{"compound": "NiV₂O₆ (nickel(II) metavanadate)", "space_group": "Amm2", "method": "DFT-PBEsol", "magnetic moment per atom [μ_B/atom]": 0.22}
{"compound": "Pb₂VO₄", "space_group": "I4/mmm", "method": "DFT-PBEsol", "magnetic moment per atom [μ_B/atom]": 0.13}
{"compound": "(110) L10 CoNi surface", "system": "t_film = 10.3 Å", "method": "TM", "magnetic moment per atom [μ_B/atom]": 1.26}
{"compound": "VMo₂O₈", "space_group": "P-3m1", "method": "DFT-r2SCAN", "magnetic moment per atom [μ_B/atom]": 0.09}
{"compound": "tetrataenite (FeNi)", "system": "(110)-oriented surface, t_film = 8.7 Å", "method": "mBEEF", "magnetic moment per atom [μ_B/atom]": 1.82}
{"compound": "(11-20) RuCo₂Ag surface", "space_group": "P3m1", "system": "t_film = 5.3 Å", "method": "DFT-HSE06", "magnetic moment per atom [μ_B/atom]": 1.40}
{"compound": "VSnS2Se2", "space_group": "P2/m", "system": "sheet, 1 layer", "method": "rev-vdW-DF2", "magnetic moment per atom [μ_B/atom]": 0.15}
{"compound": "Nd2CN2O2", "space_group": "P-3m1", "method": "vdW-DF2", "magnetic moment per atom [μ_B/atom]": 0.86}
{"compound": "Mn₄Al₃", "system": "(001) slab, ≈10-Å-thick layer, film plane {100} in the underlying cubic frame, outermost Al exchanged for Ga", "method": "TASK", "magnetic moment per atom [μ_B/atom]": 1.83}
{"compound": "(001) Rh₅Ni₄ surface", "space_group": "I4/mmm", "system": "t_film = 7.3 Å", "method": "DFT-PBEsol", "remark": "doubtful", "magnetic moment per atom [μ_B/atom]": 0.35}
{"compound": "RbIrPoO₆", "space_group": "P312", "method": "DFT-r2SCAN", "magnetic moment per atom [μ_B/atom]": 0.22}
{"compound": "YMn₃Ga₄O₁₂", "space_group": "Im-3", "method": "mTASK", "remark": "not the ground state", "magnetic moment per atom [μ_B/atom]": 0.60}
{"compound": "La₃RhAu", "system": "(110) slab, thickness ≈ 12 Å, indices referred to the ordered cell, Ce substituted for the outermost La", "method": "DFT-PBEsol", "magnetic moment per atom [μ_B/atom]": 0.18}
{"compound": "NiMoO4", "space_group": "Cmcm", "method": "r2SCAN+rVV10", "magnetic moment per atom [μ_B/atom]": 0.33}
{"compound": "(11-20) Ni₃CuAl₃ surface", "space_group": "R3m", "system": "t_film = 5.3 Å", "method": "DFT-PBEsol", "magnetic moment per atom [μ_B/atom]": 0.14}
{"compound": "Hf2Co6B", "system": "(111) film, about 9 Å thick (on the ordered crystal's own axes), with Ir for the outermost Co", "method": "vdW-DF-cx", "magnetic moment per atom [μ_B/atom]": 0.06}